r2SCAN predicts that V₂CSb (P6₃/mmc, hexagonal) has a density of states at the Fermi energy including spin-orbit interaction of 0.44 per eV per atom.

r²SCAN+rVV10 predicts that Hg₃Fr₂Po₂ (C2/m, monoclinic) has an average Bader volume per Fr atom of 42.7 Å³, an average Bader volume per Hg atom of 33.7 Å³ and an average Bader volume per Po atom of 52.0 Å³.

r2SCAN gives CuPt₆Rh₂ (C2/m, monoclinic) a magnetisation μ_0M of 0.29 T and a degree of spin polarisation at the Fermi energy of -6 %.

r2SCAN gives In₅Cu₂Sc₄ (P2/m, monoclinic) a bulk modulus B_0 of 76 GPa.

r²SCAN+U gives Cr4OF11 (P1) a cell volume per atom of 11.4 Å^3/atom.

r²SCAN+rVV10 gives NpAg₂Rb₂S₄ (C2/m, monoclinic) an E(VB) − E(VB−1) in the spin channel of the valence-band maximum of 0.29 eV.

r2SCAN predicts that Cu2NiSn (P4/mmm) has a shortest Cu–Cu distance of 2.62 Å and a Ni–Sn nearest-neighbor distance of 2.62 Å.

r²SCAN+U gives GaCoO₃ (R3̄, rhombohedral) a bulk modulus B_0 of 250 GPa.

r2SCAN gives Ir₅Ti₄Ca (P4/mmm, tetragonal) an elastic constant C11 of 302 GPa, an elastic constant C12 of 101 GPa, an elastic constant C13 of 145 GPa, an elastic constant C33 of 294 GPa, an elastic constant C44 of 73.1 GPa and an elastic constant C66 of 78.4 GPa.

r²SCAN+rVV10 gives C₇H₉ClN₄O₂ (P1̄, triclinic) a G of 5.8 GPa, a Young's modulus of 15.3 GPa, a Poisson's ratio of 0.32, a density of 1.68 g cm⁻³, a bulk modulus B of 13.9 GPa and an elastic anisotropy (universal index) of 4.5.

r2SCAN predicts that Mg₂Ba (Fd3̄m, cubic) has an average Bader volume per Ba atom of 34.1 Å³ and an average Bader volume per Mg atom of 34.4 Å³.

r2SCAN gives Rh₂Ni₃Ti₄ (C2/m, monoclinic) a magnetisation μ_0M of 0.095 T and a degree of spin polarisation at the Fermi energy of 26 %.